First-principles data

r2SCAN meta-GGA run on O dangling bond (backed by one Si) with added H near the interface of SiO2 on the polar faces of 4H-SiC, in a-SiO2 3.3 Å from interface 1, the Si-face 4H-SiC(0001)/a-SiO2 interface (remark: one site in one model; a lower structure may be missing; the same calculation in HSE06 missed its lab check) finished: binding energy (positive if bound) relative to interstitial H 4.1 Å into the amorphous SiO2 (Fermi level at the VBM of 4H-SiC) = 3.16 eV, binding energy (positive if bound) relative to interstitial H 4.1 Å into the amorphous SiO2 (Fermi level at mid-gap of 4H-SiC) = 3.75 eV, binding energy (positive if bound) relative to interstitial H 4.1 Å into the amorphous SiO2 (Fermi level at the CBM of 4H-SiC) = 2.32 eV
HSE06 hybrid DFT run on an O vacancy with added H near the interface of amorphous SiO2 on amorphous InGaZnO4, 5.6 Å into the amorphous SiO2 from interface 1 (remark: one site in one model; the passivant doesn't stay bonded at the defect; binding against interstitial H probably comes from the glass's unlike sites, not an attraction; an unsure charge correction; its depth differs with its charge; not checked against measurements) finished: binding energy (positive if bound) relative to interstitial H 4.1 Å into the amorphous SiO2, Fermi level at mid-gap of amorphous InGaZnO4 = 0.78 eV